compound	system	theory	remark	result
isolated Rh⁰–Ta⁰ atom pair	lowest electronic state found, unrestricted calculation	scalar-relativistic r2SCAN	-	expectation value of S² (1.4 Å apart) 2.01; expectation value of S² (1.5 Å apart) 2.01; expectation value of S² (1.6 Å apart) 2.02; expectation value of S² (1.8 Å apart) 2.02; expectation value of S² (2 Å apart) 2.02
isolated Pd⁰–Cd⁰ atom pair	lowest electronic state found, unrestricted calculation	scalar-relativistic r2SCAN	-	expectation value of S² (2.4 Å apart) 0.00
isolated C⁰–Sb⁰ atom pair	lowest electronic state found, unrestricted calculation	scalar-relativistic r2SCAN	the basis may hold a barely bound electron too tightly	expectation value of S² (0.15 Å apart) 0.75
isolated N⁰–Nb⁰ atom pair	lowest electronic state found, unrestricted calculation	scalar-relativistic r2SCAN	-	expectation value of S² (1 Å apart) 1.00; expectation value of S² (1.1 Å apart) 2.00; expectation value of S² (1.2 Å apart) 2.01; expectation value of S² (1.3 Å apart) 2.01; expectation value of S² (1.4 Å apart) 2.01; expectation value of S² (1.5 Å apart) 2.01
isolated K⁰–Br⁰ atom pair	lowest electronic state found, unrestricted calculation	scalar-relativistic r2SCAN	-	expectation value of S² (1.1 Å apart) 2.00; expectation value of S² (1.2 Å apart) 0.00; expectation value of S² (1.3 Å apart) 0.00; expectation value of S² (1.4 Å apart) 2.00; expectation value of S² (1.5 Å apart) 0.24; expectation value of S² (1.6 Å apart) 0.00
an isolated pair of neutral C and Ag atoms	lowest electronic state found, spin-unrestricted	scalar-relativistic r2SCAN	-	expectation value of S² (0.15 Å apart) 0.76; expectation value of S² (0.2 Å apart) 3.75; expectation value of S² (0.25 Å apart) 3.75; expectation value of S² (0.3 Å apart) 3.75; expectation value of S² (0.35 Å apart) 3.75; expectation value of S² (0.4 Å apart) 3.76
isolated K⁰–La⁰ atom pair	lowest electronic state found, unrestricted calculation	scalar-relativistic r2SCAN	-	expectation value of S² (0.25 Å apart) 0.00; expectation value of S² (0.3 Å apart) 2.01; expectation value of S² (0.35 Å apart) 3.01; expectation value of S² (0.4 Å apart) 1.00; expectation value of S² (0.45 Å apart) 2.00; expectation value of S² (0.5 Å apart) 2.00
an isolated pair of neutral B and Cu atoms	lowest electronic state found, spin-unrestricted	scalar-relativistic r2SCAN	-	expectation value of S² (0.35 Å apart) 2.02; expectation value of S² (0.4 Å apart) 2.02; expectation value of S² (0.45 Å apart) 2.02; expectation value of S² (0.5 Å apart) 2.02; expectation value of S² (0.6 Å apart) 2.05; expectation value of S² (0.7 Å apart) 2.01
an isolated pair of neutral Sr and Y atoms	lowest electronic state found, spin-unrestricted	scalar-relativistic r2SCAN	-	expectation value of S² (2.2 Å apart) 3.77; expectation value of S² (2.4 Å apart) 3.79; expectation value of S² (2.6 Å apart) 3.96; expectation value of S² (2.8 Å apart) 1.91; expectation value of S² (3 Å apart) 1.94
isolated Ca⁰–Pd⁰ atom pair	lowest electronic state found, unrestricted calculation	scalar-relativistic r2SCAN	-	expectation value of S² (2 Å apart) 0.00
an isolated pair of neutral Ca and Mo atoms	lowest electronic state found, spin-unrestricted	scalar-relativistic r2SCAN	-	expectation value of S² (1.2 Å apart) 2.01; expectation value of S² (1.3 Å apart) 1.00; expectation value of S² (1.4 Å apart) 1.00; expectation value of S² (1.5 Å apart) 1.00; expectation value of S² (1.6 Å apart) 1.00; expectation value of S² (1.8 Å apart) 1.01
isolated Re⁰–Hg⁰ atom pair	lowest electronic state found, unrestricted calculation	scalar-relativistic r2SCAN	-	expectation value of S² (2.8 Å apart) 8.79
isolated He⁰–As⁰ atom pair	lowest electronic state found, unrestricted calculation	scalar-relativistic r2SCAN	-	expectation value of S² (2.2 Å apart) 3.75; expectation value of S² (2.4 Å apart) 3.75; expectation value of S² (2.6 Å apart) 3.75; expectation value of S² (2.8 Å apart) 3.75; expectation value of S² (3 Å apart) 3.75
an isolated pair of neutral Al and Ca atoms	lowest electronic state found, spin-unrestricted	scalar-relativistic r2SCAN	-	expectation value of S² (1 Å apart) 3.81; expectation value of S² (1.1 Å apart) 3.81; expectation value of S² (1.2 Å apart) 0.90; expectation value of S² (1.3 Å apart) 0.80; expectation value of S² (1.4 Å apart) 0.79; expectation value of S² (1.5 Å apart) 0.79
isolated Li⁰–Ti⁰ atom pair	lowest electronic state found, unrestricted calculation	scalar-relativistic r2SCAN	-	expectation value of S² (1.3 Å apart) 3.79; expectation value of S² (1.4 Å apart) 3.80; expectation value of S² (1.5 Å apart) 3.80; expectation value of S² (1.6 Å apart) 3.81; expectation value of S² (1.8 Å apart) 3.85; expectation value of S² (2 Å apart) 3.86
isolated N⁰–Rb⁰ atom pair	lowest electronic state found, unrestricted calculation	scalar-relativistic r2SCAN	-	expectation value of S² (1 Å apart) 0.00; expectation value of S² (1.1 Å apart) 0.00; expectation value of S² (1.2 Å apart) 0.00; expectation value of S² (1.3 Å apart) 0.00; expectation value of S² (1.4 Å apart) 0.00; expectation value of S² (1.5 Å apart) 0.00